DFT results

- clean (100)-oriented TiN surface, reaction Ru(EtCp)(dmpd) → Ru(EtCp)* + dmpd* (Ru(EtCp)(dmpd) = (2,4-dimethylpentadienyl)(ethylcyclopentadienyl)ruthenium) at a full inhibitor layer of acetic acid (bound by AcOH → C2H3O2* + ½ H2; 5.6 per nm²), supercell area 1.78 nm², p_gas = 10 Pa: transition-state theory on r²SCAN+rVV10 (remark: not checked against measurements; from a constrained structure, not a true saddle; its electronic state is in doubt; with estimated vibrations) log10 of the prefactor of the reaction from the adsorbed state in s⁻¹ (250 °C) 13.6, log10 of the rate constant of the reaction from the adsorbed state in s⁻¹ (250 °C) -55.2
- wurtzite AlN with Ca on 12.5% of the cation sites and Hf on 12.5% of the cation sites, stress-free, one quasi-random Al36Ca6Hf6N48 cell, single domain: DFT (LDA) (remark: the same calculation in r2SCAN+rVV10 missed its lab check) piezoelectric constant d33 16.1 pm/V, piezoelectric constant d31 -6.2 pm/V, piezoelectric constant d15 -3.5 pm/V, piezoelectric constant d33,f of a clamped film (along c) 9.48 pm/V
- amorphous In-Ga-O with In:Ga = 1:1, Ga atom (bonded to 5 O at 1.85 to 2.11 Å), non-defective cell, melt-quench realization 2: r²SCAN with semicore states (remark: such values missed their lab check; a learned potential made the glass) quadrupole coupling C_Q of ⁷¹Ga 16.2 MHz
- In-doped tetragonal (P42/nmc) ZrO2 with In on 6.25% of cation sites and compensating vacancies on 1.56% of O sites, zero stress, one Zr30In2O63 special quasirandom structure (SQS): DFT (r2SCAN) (remark: not checked against measurements) shortest edge of the pseudocubic cell 5.098 Å, middle edge of the pseudocubic cell 5.100 Å, longest edge of the pseudocubic cell 5.220 Å
- a free-standing (111) film of 5 cation layers cut from rhombohedral (R3) HfO2, indexed on a 5.1 × 5.1 × 5.1 Å cell, bare, faces named by its polarization as cut: r²SCAN on r²SCAN+rVV10 geometries (remark: not checked against measurements) energy of the crystal that it was cut from relative to the bulk monoclinic (P21/c) phase 203.7 meV per cation
- non-crystalline Si2N2O, one Ne atom: PBE0-D3(BJ) on r²SCAN+rVV10 geometries (remark: not checked against measurements; a learned potential made the glass) solution energy at the lowest site (from the free gas, negative if bound, median over 5 cells) 0.02 eV
- amorphous SiO2 with an areal fluorine density of 4.1 atoms/nm², etch step (*O)SiF3 + HF(g) + HF(g) → *OH + HF(g) + SiF4(g) (HF breaking the last Si-O back bond, with a second HF as the proton's relay; once the site has reacted with 1 HF), surface Si with pre-reaction bonds to F of 1.56, 1.57 and 1.57 Å and to O of 1.61 Å, of which the 1.61 Å one breaks, lateral cell area 1.45 nm²: RPBE//r²SCAN+rVV10 (remark: not checked against measurements; one patch of a glass that a learned potential made; one site of one small amorphous model; the surface is metastable, as it has a lower form) co-adsorption energy of both molecules before reaction (negative if bound) 0.09 eV, reaction energy (from the separated reactants to the separated products) -0.62 eV, reaction energy (from the separated reactants to the separated products, at the best site found) -0.63 eV, reaction energy (from the separated reactants to the adsorbed products, before desorption) -0.39 eV, desorption energy of both gaseous products -0.23 eV
- peroxide center from intrinsic hole trapping (q = +2) in amorphous indium-gallium-zinc oxide with a metal atom ratio of 5:1:6, charge +2, as a peroxide ion, with O bonded to Zn at 1.91 Å, Zn at 2.06 Å, Zn at 2.36 Å, and O bonded to Ga at 1.92 Å, In at 2.42 Å: DFT (r2SCAN) (remark: a learned potential made the glass; the holes would rather be in the valence band) O-O bond length 1.493 Å, highest harmonic wavenumber of the defect's atoms, with the host held 850 cm-1, mean Bader charge of that O -0.71 e
- intermediate in the oxidative addition reaction PtCl2(CO) + SiH4 → PtH(SiH3)Cl2(CO) in the gas phase, singlet state, old and new bonds both present: PW6B95-D3(BJ)//ωB97X-D3(BJ) (remark: not checked against measurements) enthalpy at 298 K relative to the separated reactants -89.1 kJ/mol
- gaseous CrOBr, name: bromooxochromium: ωB97M-V without VV10//ωB97X-D3(BJ) (remark: not checked against measurements) mean static electronic polarizability 8.76 Å³
- gas-phase reaction AlMe3 + NH3 → AlMe2(NH2) + CH4: transition-state theory on ωB97M-V//PBE0-D3(BJ) (remark: not checked against measurements; the barrier from the reactants' complex may be much higher) log10 of the rate per molecule in s⁻¹ under 100 Pa of the co-reactant (200 °C) 0.0, log10 of the rate per molecule in s⁻¹ under 100 Pa of the co-reactant (300 °C) 0.5, log10 of the rate per molecule in s⁻¹ under 100 Pa of the co-reactant (400 °C) 0.9
- bare Mo(110), inhibitor layer of phenol (bound by phenol → C6H5O* + ½ H2), 1.54 nm² cell: optB88-vdW//r²SCAN+rVV10 (remark: r2SCAN+rVV10 missed its lab check on layers' densities and losses) reaction energy per added molecule (from 0 to 0.7 per nm²) -2.85 eV, reaction energy per added molecule (from 0.7 to 1.3 per nm²) -2.90 eV, reaction energy per added molecule (from 1.3 to 2 per nm²) -3.54 eV, reaction energy per added molecule (from 2 to 2.6 per nm²) -2.60 eV